the aqueous conversion of [Ce(C2O4)3(H2O)2]³⁻ (distorted dodecahedral, doublet, ligand bound by 6 carboxyl O) to [Ce(C2O4)3(H2O)]³⁻ (capped octahedral, doublet, ligand bound by 6 carboxyl O), balanced by liquid water; ligand, in any protonation state: oxalate by r2SCAN-D4/SMD//B3LYP-D4 with no outer waters (remark: not checked against measurements; Ce's f orbital was held fixed, which can move it by several kJ/mol) => ΔG°(25 °C) 8.4 kJ/mol
trigonal ditantalum carbide (Ta₂C) (P3̄m1), interstitial Fe diffusion by r2SCAN meta-GGA => QTAIM charge of Fe in the ground-state configuration -1.34 e, μ(Fe) in the lowest-energy state 1.78 μ_B, ground-state relaxation volume 15.0 Å^3, d_min(Fe-Ta) in the lowest-energy configuration 2.33 angstrom, d_min(Fe-C) in the lowest-energy configuration 2.48 angstrom
gas-phase reaction MoOCl₂F₂ + HF → MoOClF₃ + HCl by ωB97M-V//ωB97X-D3(BJ) => κ_Eckart (highest TS, 100 °C) 1.2, κ_Eckart (highest TS, 200 °C) 1.1, κ_Eckart (highest TS, 300 °C) 1.1, κ_Eckart (highest TS, 400 °C) 1
bare monoclinic HfO2(-111), surface Hf atom (bonded to 6 O, and to N of the adsorbate; 0.8 Å below the adsorbate-free surface's top heavy atom) beside the adsorbed product of the step SiH(NMe2)3 → SiH(NMe2)2* + NMe2*, coverage 0.76 per nm² by r2SCAN ΔSCF on r2SCAN+rVV10 geometries (remark: its lab check passed, but had no case like this; the product may have lower forms; less sure for a transition metal in a compound) => Hf 4f7/2 core-level shift with respect to the substrate line -0.23 eV, Hf 4f7/2 CLS in the initial-state approximation, relative to the substrate peak -0.20 eV, screening component of the substrate-referenced hafnium 4f7/2 binding-energy shift -0.03 eV
an adlayer of NH on Ir(100), 1.19 nm² cell by optB88-vdW//rev-vdW-DF2 => average formation energy per adsorbate at a coverage of 0.8 nm⁻², relative to gas-phase NH₃ and H₂ -0.25 eV, average formation energy per adsorbate at a coverage of 3.4 nm⁻², relative to gas-phase NH₃ and H₂ -0.22 eV, average formation energy per adsorbate at a coverage of 5.0 nm⁻², relative to gas-phase NH₃ and H₂ -0.03 eV, average formation energy per adsorbate at a coverage of 6.7 nm⁻², relative to gas-phase NH₃ and H₂ 0.06 eV, average formation energy per adsorbate at a coverage of 8.4 nm⁻², relative to gas-phase NH₃ and H₂ 0.10 eV, average formation energy per adsorbate at a coverage of 10.1 nm⁻², relative to gas-phase NH₃ and H₂ 0.15 eV
hydroxylated ZnO (wurtzite) (0001), 5.6 bridging OH/nm^2, reaction O-H* + SiH(NMe2)3 → O-SiH(NMe2)2* + HNMe2 (first ligand exchange), A = 1.08 nm² per surface cell by rev-vdW-DF2//r2SCAN+rVV10 (remark: r2SCAN+rVV10 missed its lab check on barriers; a higher saddle may lie on the way; the polar slab has an unscreened field) => reverse activation barrier, largest minimum-to-saddle rise 0.22 eV
β-Si₃N₄(0001) surface with 6.0 NH₂ groups and 6.0 NH groups per nm², etch step (*N)2(*NH)SiCl + HF(g) + H2O(g) → (*N)2SiClF···*NH2 + H2O(g) (HF adding across the Si-N back bond (to *NH), with H2O as the proton's relay), simulation cell of 1.50 nm² by RPBE//r2SCAN+rVV10 (remark: r2SCAN+rVV10 missed its lab check on barriers) => E(TS) − E(adsorbed reactants) 1.73 eV, TS energy relative to isolated reactants 1.11 eV, activation energy E_a of the reverse reaction from an intermediate 1.04 eV
tetragonal hafnium orthosilicate (HfSiO₄) (I4₁/amd), Co_Hf center, charge -2, spin 3/2, about Cs symmetry, nucleus: O with 1 Si at 1.61 Å, 1 Hf at 2.16 Å and 1 Co at 2.19 Å, 2.19 Å from the atom with the most spin by PBEsol on HSE06 geometries (remark: the sign means little, as η is near 1) => nuclear quadrupole coupling constant of ¹⁷O 2.64 MHz
alpha-aluminium oxide, Y_Al–F_O, charge 0, spin 1/2, about C1 symmetry, nucleus: O with 4 Al at 1.87 to 2.07 Å, 2.97 Å from the atom with the most spin by HSE06 hybrid DFT (remark: this charge is never the stable one) => isotropic hyperfine interaction with the oxygen-17 nucleus -66.0 MHz, ¹⁷O anisotropic HFCC A_aniso (A∥ = A_iso + 2A_aniso) -4.59 MHz, nuclear quadrupole coupling constant of ¹⁷O 2.18 MHz, asymmetry parameter η 0.49, spin density integrated over the atom's Voronoi cell 0.044 electrons, s-orbital spin population in the atom's PAW sphere 0.007 electrons
bare Rh(111), Mo atom (bonded to 5 Cl, and to 3 Rh of the surface) of intact adsorbed MoCl5, coverage 1.01 per nm² by PBEsol ΔSCF on r2SCAN+rVV10 geometries (remark: not checked against measurements; includes a rearrangement of the slab; about the mean of a spin-split line; less sure for a transition metal in a compound) => Mo 3d5/2 core-level shift vs. Mo bonded to 6 C in gaseous molybdenum hexacarbonyl (adsorbate-free surface work function added) -0.92 eV
layered hexagonal phase of GaN containing calcium at 4.17% and tin at 4.17% of the cation sites, constrained to stay flat, σ = 0, single SQS configuration, Ga₄₄Ca₂Sn₂N₄₈ by r2SCAN+rVV10 => effective coordination number of N 3.5, mean N bond length 1.957 angstrom
Ge(110) surface with its remaining dangling bonds terminated by H, reaction In(CH3)3(g) → In(CH3)2* + CH3* (dissociative adsorption) at two bonded surface atoms (bare Ge and bare Ge), A = 1.36 nm² per surface cell by HSE06-D3(BJ)//r2SCAN+rVV10 with a ωB97M-V cluster correction (remark: r2SCAN+rVV10 missed its lab check on barriers) => surface reaction barrier from the adsorbed reactant, E_act 0.17 eV, E_TS relative to separated reactants -0.62 eV, reverse activation barrier E_a(rev) 1.98 eV, E_a,overall (largest energy increase from any state to a later one) 0.17 eV
amorphous In-Ga-Zn oxide (In:Ga:Zn = 2:3:1), Zn atom (bonded to 4 O; 3.12 Å from the defect) at interstitial H (charge -1; as a hydroxyl; nearest metals In at 2.3 Å, Ga at 2.5 Å, Ga at 2.6 Å, Ga at 2.7 Å and Zn at 3.0 Å) by r2SCAN meta-GGA (remark: such values missed their lab check; a learned potential made the glass; metals trap two of the electrons, and in HSE06 such forms are almost never as stable as charge +1; includes a lasting rearrangement of the glass) => ⁶⁷Zn quadrupolar coupling constant C_Q -24.2 MHz, electric field gradient asymmetry parameter 0.68
decomposition of MoO₂Cl₂* to MoO₂Cl* + Cl* over silicon-terminated tetragonal MoSi₂(112) with preadsorbed iodine (5.6 atoms/nm²), in-plane cell area 1.24 nm² by rev-vdW-DF2 (remark: this method missed its lab check on clean surfaces' barriers; the surface itself rearranges; the layer rearranges into a higher form than its reference, and a lower one may exist; the search may have missed a lower arrangement of the layer; only an estimate, as no saddle converged; further bonds break past the saddle) => forward activation barrier from the adsorbed reactant 0.50 eV, transition-state energy referenced to the vapor-phase reactant -1.18 eV, transition-state destabilisation relative to the clean surface, both energies referenced to the gas (positive = less stable) 1.59 eV
O adsorbed on clean GaAs(110), coverage 8.9 nm⁻², reaction 1/2 O2(g) → O(surface), surface area of 1.35 nm² per cell by rev-vdW-DF2//r2SCAN+rVV10 (remark: r2SCAN+rVV10 missed its lab check on metals; a rebuilt layer, which a real surface needn't reach) => cumulative average reaction energy up to this coverage, starting from zero -2.48 eV, average ΔE of reaction over the coverage range from 4.4 per nm² to the present coverage -2.46 eV
aluminium nitride (AlN), Li_Al center, charge 0, spin 1, about Cs symmetry, nucleus: Al with 4 N at 1.87 to 1.89 Å, 1.89 Å from the atom with the most spin by HSE06 hybrid DFT => ²⁷Al quadrupolar coupling constant 3.96 MHz, asymmetry parameter η 0.21, spin density integrated over the atom's Voronoi cell -0.001 electrons, s-orbital spin population in the atom's PAW sphere -0.003 electrons, p contribution to the site's PAW-sphere spin magnetisation -0.005 electrons, d-orbital spin population in the atom's PAW sphere 0.004 electrons
cubic ordered ZnSe₀.₂₅S₀.₇₅ (P4̄3m), Sr_Zn center, alloy with ordered site occupancies by HSE06 hybrid DFT => single stable charge state of the dopant 0.00 e
diamond cubic Si (Fd-3m), Sn on Si's site next to interstitial Co, charge +1, spin 1, about C2v symmetry, nucleus: Si with 3 Si at 2.34 to 2.37 Å, 1 Co at 2.49 Å and 1 Sn at 2.57 Å, 2.49 Å from the atom with the most spin, mean of 2 alike by HSE06 hybrid DFT (remark: the isotropic part lacks core polarization) => ²⁹Si A-tensor principal component of least magnitude -5.10 MHz, ²⁹Si A-tensor principal component of second-largest magnitude -7.70 MHz, largest-magnitude principal component of A(²⁹Si) -8.56 MHz
extra O atom at an interstitial site near the amorphous ZrO₂/amorphous Al₂O₃ interface, at a depth of 2.6 Å in amorphous Al₂O₃ from interface 2, bonded to 2 Al + 1 O for q = +2 and to 3 Al for q = -2 by HSE06 hybrid DFT (remark: one site in one model; the defect moves or rebonds away from this site; its depth differs with its charge; this method missed its lab check) => one third of the trace of the 17O hyperfine tensor A, atom with the most spin, charge state -1 -48.3 MHz
reaction Ta(N(CH3)2)5* + H* → Ta(N(CH3)2)4* + HN(CH3)2* on N-terminated ε-TaN(10-11) by harmonic transition-state theory on rev-vdW-DF2 (remark: this method missed its lab check on barriers; the barrier may be far too high, as the path may not begin at the reactant's lowest pose; only an estimate, as no saddle converged) => common logarithm of the rate constant of the forward reaction in s⁻¹ per site, at 200 °C and unit coverages -4.4, common logarithm of the rate constant of the forward reaction in s⁻¹ per site, at 300 °C and unit coverages -1.1, common logarithm of the rate constant of the forward reaction in s⁻¹ per site, at 400 °C and unit coverages 1.1, base-10 logarithm of the per-site reverse rate constant in s⁻¹ at 300 °C and unit coverages -14.8
InAlP2 (P-4m2) with Si on 12.5% of the Al sites (1.4×10²¹ cm⁻³), ordered alloy, periodic array of neutral dopants, at the undoped r2SCAN lattice, no spin-orbit coupling by LAK on r2SCAN geometries (remark: the same calculation in HSE06 missed its lab check) => optical effective mass m*_opt from rigidly filling the undoped host's conduction band with as many electrons 0.489 mₑ, unscreened ħω_p (undoped host, rigid bands, same electron concentration) 1.96 eV
amorphous In-Ga oxide (In:Ga = 1:5), O atom (bonded to 3 Ga; 3.39 Å from the defect) at an O vacancy (charge 0; the missing O was bonded to 4 Ga; nearest metals Ga at 1.9 Å, Ga at 1.9 Å, Ga at 2.4 Å, Ga at 2.8 Å and Ga at 3.1 Å) by HSE06 on r2SCAN geometries (remark: such values missed their lab check; a learned potential made the glass; includes a lasting rearrangement of the glass) => ¹⁷O quadrupolar coupling constant C_Q 3.36 MHz
solid Fe(C8H18N)2 (C8H18N has SMILES CC(C)(C)[N-]C(C)(C)C), molecular P212121 phase with a 4-formula-unit primitive cell by rev-vdW-DF2 (remark: this method missed its lab check on differences between like compounds; this functional's sublimation energies depend on the pseudopotentials) => energy of sublimation in the static-lattice approximation 112.9 kJ/mol, heat of sublimation at 298 K (approximated as static energy − 2RT) 108.0 kJ/mol, ΔE_relax (isolated molecule, crystal geometry → optimized geometry) -1.3 kJ/mol
single Ta atom adsorbed on the W(110) surface at a biaxial tensile strain of 1.5% by DFT (PBEsol) (remark: the same calculation in r2SCAN+rVV10 missed its lab check on metal adatoms) => adsorption energy relative to the free atom (negative = bound) -8.130 eV
reaction SiHCl3* → SiCl3* + H* on Si-terminated PtSi(011) (axes b < a < c) precovered with 3.8 PF3 per nm², in-plane cell area 1.58 nm² by RPBE//rev-vdW-DF2 (remark: the layer has a lower arrangement that the search missed) => transition-state energy referenced to the vapor-phase reactant 1.31 eV, transition-state destabilisation relative to the clean surface, both energies referenced to the gas (positive = less stable) 0.74 eV
rutile stannic oxide (P4₂/mnm), Nb_Sn–In_Sn, ground-state configuration in each charge state by HSE06 hybrid DFT (remark: not checked against measurements) => relaxation volume of the defect with charge +1, electron chemical potential at the VBM 3.0 Å^3, trace of the relaxation volume tensor for q = +1, E_F at the CBM 11.8 Å^3
pre-reaction complex of the gas-phase protolysis NiCl₂ + HBr → NiBrCl + HCl, triplet state by PBE0-D3(BJ)//ωB97X-D3(BJ) (remark: not checked against measurements) => ΔH_298 with respect to the isolated reactants -40.4 kJ/mol
magnesia (MgO), Vac_O–N_O, charge 0, spin 1/2, about C2v symmetry, nucleus: Mg with 5 O at 2.02 to 2.10 Å, 3.12 Å from the atom with the most spin, mean of 2 alike by PBEsol on HSE06 geometries => ²⁵Mg NQCC 5.80 MHz, spin density integrated over the atom's Voronoi cell 0.119 electrons
OH-terminated α-cristobalite SiO₂(101) with 4.9 single Si-OH groups per nm², band of the O-H stretch of weakly hydrogen-bonded OH bonded to Si (the higher in wavenumber of 2 such; 2 modes per cell) at the reacting site before the step O-H* + SiMe3(NMe2) → O-SiMe3* + HNMe2, in-plane cell area of 1.6 nm² by r2SCAN+rVV10 => mean length of the bonds involved in the stretch 0.964 angstrom, bond-parallel Cartesian force constant k_∥ between the two bonded atoms 48.9 eV/Å², H···O hydrogen-bond length 2.55 angstrom
reaction Hf(MeCp)2(NH2)* → Hf(MeCp)2(NH)* + H* on Hf/N-terminated HfN(100) by harmonic transition-state theory on RPBE//rev-vdW-DF2 => log10 of the forward rate constant in s⁻¹ at 200 °C 0.3, log10 of the forward rate constant in s⁻¹ at 300 °C 2.6, log10 of the forward rate constant in s⁻¹ at 400 °C 4.2
gas-phase reaction Ta(CH₃)(NH₂)₂Cl₂ + NH₃ → Ta(NH₂)₃Cl₂ + CH₄ by PW6B95-D3(BJ)//ωB97X-D3(BJ) (remark: the same calculation in ωB97M-V missed its lab check on activation energies) => enthalpy barrier at 298 K with respect to the free reactants on the singlet potential energy surface 38.0 kJ/mol
antimony at the coincidence-lattice interface of molybdenum (110) with the aluminum-terminated (0001) face of α-phase Al₂O₃, 0.77 nm² of interface per solute atom, surface cell ratio 11:4, relative rotation 7.1°, residual Al₂O₃ strain 2.4% / -3.9% by RPBE (remark: the same calculation in r2SCAN missed its lab check; an idealized interface, with no sites tried inside the Al2O3; the cell's two interfaces act on each other across the thin layer) => Rice-Wang embrittlement energy per solute atom, signed negative for embrittlers and positive for cohesion enhancers, solute ending up on the Mo fracture surface -2.37 eV